Q: What does TPSSh give for CuNCO in Cmcm?
A: The theoretical band gap is 2.40 eV.

Q: What does DFT (LDA) give for ZrCoSi2 in R-3m?
A: The density of states within about 0.2 eV of the Fermi energy is 0.560 states/eV per atom and the mean Fermi speed is 4.153 10⁵ m/s.

Task: estimate the LAK result for LiFeO2 in C2/m.
Answer: magnetic moment per atom 1.25 μB per atom

Q: What does hybrid DFT (HSE06) give for FrTl2TaO4 in I-42m?
A: The cell volume per atom is 23.6 Å^3/atom.